First-principles data

According to GGA-PBE, SiO2 (silicon(IV) oxide) [P6222] (biaxially strained by -1.2% in the (0001) plane) (remark: doubtful: the differences between the cells may be largely numerical noise or rounding) has an orientationally averaged effective hole mass (harmonic average) of 2.268 m_e. At the GGA-PBEsol level, Mg2TiGeO6 [R3] (uniaxially strained by +1.6% along [0001], zero transverse strain) shows an orientationally averaged effective hole mass (harmonic average) of 1.467 m_e, a total energy per atom referenced to zero strain of 2.043 meV/atom and a uniaxial stress (+ tensile, − compressive) of 4.359 GPa. According to GGA-PBE, MgCl2 [P42/mnm] (+1% biaxial strain in the (001) plane) has an orientationally averaged effective hole mass (harmonic average) of 1.642 m_e, a total energy per atom referenced to zero strain of 0.671 meV/atom and an average in-plane stress (tensile positive) of 0.506 GPa. At the LAK level, BaSrZrTiO6 [Pmm2] (-0.8% uniaxial strain along [001]) shows an orientationally averaged effective hole mass (harmonic average) of 1.383 m_e. According to PBEsol+U, BaSnTi2O6 [P4mm] has an orientationally averaged effective hole mass (harmonic average) of 0.702 m_e. At the r²SCAN+rVV10 level, Mg2Pd3O8 [P63mc] (remark: doubtful: the k-points may have missed a band edge, or a crossing of bands) shows an orientationally averaged effective hole mass (harmonic average) of 4.057 m_e. According to GGA-PBEsol, MgHfO3 [C2/m] (remark: doubtful) has an orientationally averaged effective hole mass (harmonic average) of 2.012 m_e. When TiO2 (anatase, I41/amd) is measured, the hole mass is 0.8 m_e. According to r²SCAN, TiO2 [P6222] (remark: doubtful) has an orientationally averaged effective hole mass (harmonic average) of 1.741 m_e.